r2SCAN run on Sr2CuFeO3S [P4/nmm], (100) surface, 7.7 Å film (remark: doubtful: a reported test of magnetic order or of stability may not show what is said of it) finished: magnetic moment per atom = 0.62 μ_B/atom
HSE06 run on Cu2 Ge3 O8 (100) surface [No. 12], 9.6 Å thick film (remark: not the ground state) finished: magnetic moment per atom = 0.15 μ_B/atom
HSE06 run on Cr1 Cs2 F6 Rb1 [No. 225] finished: magnetic moment per atom = 0.30 μ_B/atom
r2SCAN run on Al2 Fe3 (100) surface [No. 43], 4.3 Å thick film (remark: doubtful: the cell's symmetry or starting geometry may have kept it from a lower structure) finished: magnetic moment per atom = 1.55 μ_B/atom
PBEsol run on FeCo4Pt5 [Pmmm], (110) surface, 6.5 Å film finished: magnetic moment per atom = 1.24 μ_B/atom
optB86b-vdW run on Co1 Pt3 (111) surface [No. 221], 8.8 Å thick film finished: magnetic moment per atom = 0.70 μ_B/atom
r2SCAN run on Co2 Ni2 Pd1 (10-11) surface [No. 166], 6.6 Å thick film finished: magnetic moment per atom = 1.14 μ_B/atom
PBEsol+SOC run on Co1 Ni2 (001) surface [No. 71], 3.7 Å thick film finished: magnetic moment per atom = 1.11 μ_B/atom
LDA run on Na2MoCl6 [P-31m] finished: magnetic moment per atom = 0.22 μ_B/atom
r2SCAN run on Co3 Ir2 [No. 139] finished: magnetic moment per atom = 1.22 μ_B/atom
r2SCAN run on Heusler NbCo2Al [Fm-3m], (110) surface, 4.2 Å film finished: magnetic moment per atom = 0.15 μ_B/atom
PBEsol+SOC run on Ir1 Mn1 Mo1 Si1 [No. 216] (remark: doubtful) finished: magnetic moment per atom = 0.54 μ_B/atom